Task: estimate the B3LYP-D4/C-PCM result for the first transition structure for solution-phase (water) scission of the Hf–N linkage of HfF₃–NHHf(OH)₃, a cluster model of an oxidised hafnium nitride surface, by HF (3 further explicit waters, etchant at 1 mol/L, a path on which the metal first binds the new group; at this point: Hf-F forms).
Answer: distance between the central Hf and the leaving N 2.281 Å, abs(ν_imag) 104 1/cm, Hf-F distance (forming bond) 3.189 Å and ∠(forming bond, bond to LG) 89 °